Formula, System, Theory, Remark, Mean energy of the Te p level in the valence band (above the valence band edge) [eV], Bottom of the Te p level in the valence band (above the valence band edge) [eV], Top of the Te p level in the valence band (above the valence band edge) [eV], Filling of the Te p level in the valence band [%], Share on Te of the Te p level in the valence band [%]
GaN (P63mc) with Te on 6.25% of the N sites (2.7×10²¹ cm⁻³), "periodic array of neutral dopants, at the undoped r2SCAN lattice, no spin-orbit coupling", HSE06 on r2SCAN geometries, not checked against measurements; its carriers are neither clearly free nor bound; the valence band edge is ill-defined, -0.11, -0.23, -0.07, 100, 35